{"compound": "zinc-blende MgSe", "space_group": "F-43m", "system": "(111) plane strained biaxially by +0.75%", "method": "DFT (PBEsol)", "strain energy [meV atom⁻¹]": 0.724, "mean biaxial stress (tension positive) [GPa]": 0.614}
{"compound": "wurtzite CdS", "space_group": "P63mc", "system": "-1% uniaxial strain parallel to [0001]", "method": "DFT (PBEsol)", "strain energy [meV atom⁻¹]": 0.499, "uniaxial stress (+ tensile, − compressive) [GPa]": -0.641}
{"compound": "BiIn4", "space_group": "P-3m1", "system": "-1.6% uniaxial strain parallel to [1-100]", "method": "MACE-MPA-0 (machine-learned potential)", "strain energy [meV atom⁻¹]": 0.201, "uniaxial stress (+ tensile, − compressive) [GPa]": -0.123}
{"compound": "GeSi3C4", "space_group": "P-4m2", "system": "-1.5% uniaxial strain parallel to [001]", "method": "PET-OMat-S (machine-learned potential)", "strain energy [meV atom⁻¹]": 2.265, "uniaxial stress (+ tensile, − compressive) [GPa]": -4.386}
{"compound": "SnCeO4", "space_group": "P4/mmm", "system": "-4.5% (001) biaxial strain, out-of-plane dimension fixed", "method": "rVV10+U+SOC", "strain energy [meV atom⁻¹]": 78.88, "mean biaxial stress (tension positive) [GPa]": -24.23}
{"compound": "AgMgCsS2", "space_group": "Cmme", "system": "(010) plane strained biaxially by +1.5%", "method": "AM05", "strain energy [meV atom⁻¹]": 1.837, "mean biaxial stress (tension positive) [GPa]": 0.692}
{"compound": "Ga2In2As3Sb", "space_group": "P3m1", "system": "(0001) plane strained biaxially by -0.5%", "method": "r2SCAN meta-GGA", "strain energy [meV atom⁻¹]": 0.524, "mean biaxial stress (tension positive) [GPa]": -0.626}
{"compound": "Al2B3N5", "space_group": "Imm2", "system": "-1% biaxial strain in the (001) plane", "method": "TM", "strain energy [meV atom⁻¹]": 2.694, "mean biaxial stress (tension positive) [GPa]": -5.466}
{"compound": "MgTe", "space_group": "R3m", "system": "(0001) plane strained biaxially by -0.5%", "method": "PET-OMat-S (machine-learned potential)", "strain energy [meV atom⁻¹]": 0.319, "mean biaxial stress (tension positive) [GPa]": -0.296}
{"compound": "RaAlInTe4", "space_group": "I222", "system": "-2.4% uniaxial strain along [100]", "method": "r2SCAN meta-GGA", "strain energy [meV atom⁻¹]": 3.317, "uniaxial stress (+ tensile, − compressive) [GPa]": -1.123}
{"compound": "Al2Ag2STeSe2", "space_group": "C2", "system": "(001) plane strained biaxially by -0.5%", "method": "DFT (PBEsol)", "strain energy [meV atom⁻¹]": 0.280, "mean biaxial stress (tension positive) [GPa]": -0.367}
{"compound": "AlBAs2", "space_group": "P-4m2", "system": "+1.6% [001] uniaxial strain, lateral dimensions fixed", "method": "MS2", "strain energy [meV atom⁻¹]": 2.861, "uniaxial stress (+ tensile, − compressive) [GPa]": 3.182}
{"compound": "In2Ga3P4Sb", "space_group": "R3m", "system": "+1.6% biaxial strain in the (0001) plane, other dimensions held", "method": "r2SCAN+D3(BJ)-ATM", "strain energy [meV atom⁻¹]": 6.382, "mean biaxial stress (tension positive) [GPa]": 2.585}
{"compound": "ScAg3As2O8", "space_group": "C2/m", "system": "+3% uniaxial strain along [010], other dimensions held", "method": "DFT (PBEsol)", "strain energy [meV atom⁻¹]": 5.298, "uniaxial stress (+ tensile, − compressive) [GPa]": 4.181}
{"compound": "zinc-blende BeSe", "system": "+1% (001) biaxial strain, out-of-plane dimension fixed", "method": "GFN1-xTB (tight binding)", "strain energy [meV atom⁻¹]": 2.194, "mean biaxial stress (tension positive) [GPa]": 2.005}
{"compound": "Sc2ZnGeO6", "space_group": "R3", "system": "+1.8% shear strain between [11-20] and [1-100]", "method": "SevenNet-l3i5 (machine-learned potential)", "strain energy [meV atom⁻¹]": 0.935, "τ [GPa]": 1.433}
{"compound": "beta1-AlCu3", "system": "(111) plane strained biaxially by +1%", "method": "PET-OMat-S (machine-learned potential)", "strain energy [meV atom⁻¹]": 2.309, "mean biaxial stress (tension positive) [GPa]": 2.925}
{"compound": "ReMo2SSe5", "space_group": "Cm", "system": "-2.4% (001) biaxial strain, out-of-plane dimension fixed", "method": "rVV10", "remark": "doubtful: two programs disagree under rVV10", "strain energy [meV atom⁻¹]": 12.40}
{"compound": "stannite SnHgCu2Se4", "space_group": "I-42m", "system": "+1.5% [110] uniaxial strain, lateral dimensions fixed", "method": "DFT (PBEsol)", "strain energy [meV atom⁻¹]": 1.645, "uniaxial stress (+ tensile, − compressive) [GPa]": 1.435}
{"compound": "WCaBa2O6", "space_group": "C2/m", "system": "+2% [001] uniaxial strain, lateral dimensions fixed", "method": "PET-OMat-S (machine-learned potential)", "strain energy [meV atom⁻¹]": 3.449, "uniaxial stress (+ tensile, − compressive) [GPa]": 3.519}
{"compound": "ZnTe", "system": "+2.4% [110] uniaxial strain, lateral dimensions fixed", "method": "Stillinger-Weber (force field)", "strain energy [meV atom⁻¹]": 4.199, "uniaxial stress (+ tensile, − compressive) [GPa]": 2.016}
{"compound": "Y2Ge2O7", "space_group": "C2/m", "system": "(001) plane strained biaxially by +1%", "method": "PBEsol+SOC", "strain energy [meV atom⁻¹]": 1.500, "mean biaxial stress (tension positive) [GPa]": 1.702}
{"compound": "NaK2RbBr4", "space_group": "P2/m", "system": "+3% (001) biaxial strain, out-of-plane dimension fixed", "method": "MACE-MPA-0 (machine-learned potential)", "strain energy [meV atom⁻¹]": 5.870, "mean biaxial stress (tension positive) [GPa]": 0.777}
{"compound": "BaCu3O4", "space_group": "Cmmm", "system": "+4.5% uniaxial strain along [001]", "method": "CHGNet 0.3.0 (machine-learned potential)", "strain energy [meV atom⁻¹]": 3.561, "uniaxial stress (+ tensile, − compressive) [GPa]": 1.718}